With LAK on r²SCAN geometries, we obtain for an H atom (of a hydroxyl; nearest O at 0.975 and 2.99 Å; its O has Zn at 2.01 Å (which has 4 O), Zn at 2.11 Å (4 O), In at 2.21 Å (6 O)) at interstitial H (charge -1; as a hydroxyl; nearest metals In at 2.4 Å, Zn at 2.5 Å, Zn at 2.5 Å, In at 2.6 Å and Zn at 3.4 Å) in amorphous In-Zn oxide (In:Zn = 1:2) (remark: such values missed their lab check, which had only other elements; a learned potential made the glass; it may ionize in a larger cell; metals trap two of the electrons, and in HSE06 such forms are almost never as stable as charge +1) a ²H quadrupole coupling constant C_Q of 0.273 MHz and an EFG asymmetry parameter η of 0.03.